Simulation summary

Au2Cu3 [#139] by PET-OMat-S (machine-learned potential) -> cell volume per atom 14 Å³/atom
chalcopyrite CuGaS2 [I-42d], Pt substituting for Ga, 1 in 8 by DFT (r2SCAN) (remark: doubtful: the moment doesn't fit the electron count, so bands are partly filled on this k-mesh) -> cell spin magnetic moment 1.593 μ_B, maximum spin magnetic moment on a single atom 0.487 μ_B
MgMoN2 [#194], substitutional Fe on the Mo site (Fe_Mo), substitution level 1/8 by r2SCAN+SOC (remark: doubtful: the moment doesn't fit the electron count, so bands are partly filled on this k-mesh) -> cell spin magnetic moment 2.119 μ_B, maximum spin magnetic moment on a single atom 3.157 μ_B, largest single-atom μ_orb (magnitude) 0.016 μ_B
Al4FeLa [#51], (001) surface, slab thickness = 13.8 Å by optPBE-vdW (remark: doubtful: it includes the strain energy of another functional's geometry) -> surface formation energy 1.2 J m-2
AgO8P3 [#12] by HISS -> theoretical Eg 6.0 eV
Pt2ZnAu [C2/c] by DFT-PBEsol -> cell volume per atom 15 Å³/atom
Au2Bi2Sn [#11], (010) surface, slab thickness = 6.5 Å by hybrid DFT (HSE06) -> vacuum work function 4.2 eV
Au2Co3Cu2Sc2 [#42] by DFT (r2SCAN) (remark: doubtful: the cell and its end members may not have kept one structure) -> alloy formation enthalpy from the Fmmm parent compounds Sc2Co3Cu4 and Sc2Co3Au4 -39.83 meV atom⁻¹